Calculations on an ordered monolayer of the amine C6H7N (R-NH2 → RNH2*, R = phenyl) on clean GaN(101̄0) surface (3.04 molecules/nm², 1 per cell) with r2SCAN+rVV10 on rev-vdW-DF2 geometries (remark: this kind of calculation missed its lab check; such changes were mostly too negative; protons moved, so the layer isn't quite the equation's product) yield a change in work function on coating (the step in the vacuum level, with no band bending) of -1.07 eV.
With rev-vdW-DF2, we obtain for an ordered monolayer of the carboxylic acid C8H8O2 (R-COOH → RCOO* + ½ H2, R = benzyl) on clean silver (111) surface (3.97 molecules/nm², 2 per cell) (remark: this kind of calculation missed its lab check; such changes were mostly too negative) a change in work function on coating of -0.12 eV.
Calculations on an ordered monolayer of the phosphonic acid C6H2F5O3P (R-PO(OH)2 → RPO3H* + ½ H2, R = pentafluorophenyl) on clean iridium (111) surface (3.93 molecules/nm², 2 per cell) with r2SCAN+rVV10 on rev-vdW-DF2 geometries (remark: this kind of calculation missed its lab check; such changes were mostly too negative) yield a change in work function on coating of -0.84 eV.
Calculations on an ordered monolayer of the sulfonic acid C10H5F17O3S (R-SO3H → RSO3* + H*, R = 1H,1H,2H,2H-perfluorodecyl, H* on a surface anion) on pristine anatase TiO₂(101) (2.07 molecules/nm², 2 per cell) with r2SCAN+rVV10 on rev-vdW-DF2 geometries (remark: this kind of calculation missed its lab check; such changes were mostly too negative) yield a change in work function on coating (the step in the vacuum level, with no band bending) of 0.22 eV.
Calculations on an ordered monolayer of the phosphonic acid C18H39O3P (R-PO(OH)2 → RPO3H* + H*, R = octadecyl, H* on a surface anion) on clean rutile GeO₂(110) slab (2.8 molecules/nm², 1 per cell) with optB88-vdW on rev-vdW-DF2 geometries (remark: this kind of calculation missed its lab check; sensitive to the slab's thickness; such changes were mostly too negative) yield a change in work function on coating (the step in the vacuum level, with no band bending) of -2.37 eV.
With BEEF-vdW on rev-vdW-DF2 geometries, we obtain for an ordered monolayer of the alkyne C20H38 (R-C≡CH → RCC* + ½ H2, R = octadecyl) on clean RuAl(110) surface (3.99 molecules/nm², 1 per cell) (remark: this kind of calculation missed its lab check; r2SCAN+rVV10's magnetism here may be an artefact; such changes were mostly too negative) a change in work function on coating of -0.64 eV.
With BEEF-vdW on rev-vdW-DF2 geometries, we obtain for an ordered monolayer of the thiol C4H10S (R-SH → RS* + H*, R = butyl, H* on a surface anion) on bare tetragonal SrTiO3(001), SrO-ended (4.95 molecules per nm², 3 per cell) (remark: this kind of calculation missed its lab check; such changes were mostly too negative; protons moved, so the layer isn't quite the equation's product) a change in work function on coating (the step in the vacuum level, with no band bending) of 2.05 eV.